Simulation summary

Q: What does r2SCAN meta-GGA give for rhombohedral I3Tl [R-3m]?
A: The electronic permittivity is 7.18.

Q: What does a learned potential, on a structure that the potential relaxed and DFT didn't give for tetragonal BeCuLiP2 [I-4m2]?
A: The volume by a learned potential, on a structure that it relaxed and DFT didn't is 13.67 Å³ per atom, the formation energy by a learned potential, on a structure that it relaxed and DFT didn't is -0.322 eV per atom and the energy above rivals by a learned potential, on a structure that it relaxed and DFT didn't is 148 meV per atom.

Task: estimate the r2SCAN meta-GGA result for trigonal Ca3Cd2N [P-3m1].
Answer: calculated band gap 0.00 eV

Task: estimate the r2SCAN meta-GGA result for IrPtSnSb [P3m1].
Answer: magnetic moment 0.00 μB/atom

Q: What does r²SCAN+rVV10 give for Cs2CdPb4 [Imm2]?
A: The static dielectric constant is 12.8.

Q: What does PBEsol, Reuss's bound at 300 K give for monoclinic Sb2Ta [C2/m]?
A: The Reuss bulk modulus at 300 K by PBEsol is 108 GPa.
When it is measured, the bulk modulus is 131.2 GPa (monoclinic, third-order Birch-Murnaghan fit, high-pressure synchrotron XRD).

Q: What does r2SCAN meta-GGA give for monoclinic O4SbSm [P2_1/c]?
A: The formation energy is -2.59 eV/atom.

Q: What does r2SCAN meta-GGA give for Mg3ZnO4 [P4/mmm]?
A: The calculated band gap is 3.37 eV.

Q: What does Boltzmann equation in r²SCAN+rVV10 give for rhombohedral ClOTb [R-3m]?
A: The mean lattice thermal conductivity at 300 K by the Boltzmann equation in r2SCAN is 13.72 W/(m K), the lattice thermal conductivity in its worst direction at 300 K by the Boltzmann equation in r2SCAN is 1.69 W/(m K), the share of the lattice thermal conductivity that is tunnelling between modes at 300 K by the Boltzmann equation in r2SCAN is 0.0 %, the mean width of the phonons, as a share of their frequency, in r2SCAN with dispersion forces at 300 K is 1.0 % and the ratio of the lattice thermal conductivity in r2SCAN with dispersion forces at 300 K in the best direction to that in the worst is 11.7.

Task: estimate the r2SCAN meta-GGA result for orthorhombic O16Sn3Sr8Ti [Immm].
Answer: magnetic moment 0.00 μB/atom

Task: estimate the r2SCAN meta-GGA result for tetragonal B2SnW4 [I4/mcm].
Answer: magnetic moment 0.00 μB/atom

Task: estimate the DFT (PBEsol) result for tetragonal LaOPTc [P4/nmm].
Answer: magnetic moment 0.00 μB/atom

Task: estimate the r2SCAN meta-GGA result for orthorhombic BiMgNaO4 [Imma].
Answer: formation energy -1.73 eV/atom

Q: What does r2SCAN meta-GGA give for monoclinic AlO4Re [P2/c]?
A: The formation energy is -2.30 eV/atom.

Q: What does r2SCAN meta-GGA give for tetragonal As2NaNi2 [I4/mmm]?
A: The share of sunlight that a flat surface absorbs is 43 %, the plasmonic quality −ε1/ε2 at 633 nm is 0.16, the reflectance at 633 nm is 50 %, the transmittance of daylight through a film 10 nm thick is 37 %, the contrast of the reflectance between polarisations at 633 nm is 9 points and the ratio of the second-greatest to the greatest of the three principal plasma energies is 0.90.

Task: estimate the r2SCAN meta-GGA result for hexagonal C2GeNb2Zr [P6_3/mmc].
Answer: density 7.44 g/cm³, energy above competing phases 24 meV/atom, cohesive energy 7.01 eV/atom and states at Fermi level 0.33 per eV per atom

Q: What does HSE06 with spin-orbit coupling give for Cs2KSb [P63/mmc]?
A: The inversion energy by HSE06 (negative if inverted) is 0.81 eV, the band gap by HSE06 with spin-orbit coupling is 0.78 eV and the topological band gap by HSE06 is 0.00 eV.

Q: What does r2SCAN meta-GGA give for orthorhombic Cu2MgS4Si [Pmn2_1]?
A: The density is 3.43 g/cm³, the energy above competing phases is 2 meV/atom and the cohesive energy is 4.09 eV/atom.
Measurements on it find a density of 3.392 g/cm³ (orthorhombic, from X-ray cell).

Task: estimate the r²SCAN+rVV10 result for tetragonal TeTi [P4/nmm].
Answer: magnetic moment 0.00 μB/atom

Q: What does r2SCAN meta-GGA give for hexagonal LiNiSn [P6_3/mmc]?
A: The resistivity at 300 K is 10.9 μΩ cm.

Task: estimate the r2SCAN meta-GGA result for tetragonal BiIr2Y5 [I4/mcm].
Answer: density 8.29 g/cm³, energy above competing phases 28 meV/atom, cohesive energy 5.48 eV/atom and states at Fermi level 0.87 per eV per atom

Q: What does r2SCAN meta-GGA give for cubic GeOsV6 [Pm-3]?
A: The density is 8.83 g/cm³, the energy above competing phases is 27 meV/atom, the cohesive energy is 5.38 eV/atom and the states at Fermi level is 0.74 per eV per atom.

Task: estimate the PBEsol, quasi-harmonic to first order result for monoclinic C2Zr3 [C2/c].
Answer: mean linear thermal expansion at 300 K by PBEsol 5.0 10⁻⁶/K, mean linear thermal expansion from 300 to 1000 K by PBEsol 6.0 10⁻⁶/K, mean Grüneisen parameter at 300 K by PBEsol 1.14 and thermal pressure coefficient at 300 K by PBEsol 2.47 MPa/K

Task: estimate the r²SCAN+rVV10 result for Y3MgN [Cmcm].
Answer: largest atomic moment 0.09 μB, magnetisation 0.08 T and size of the spin polarisation at Fermi level 16 %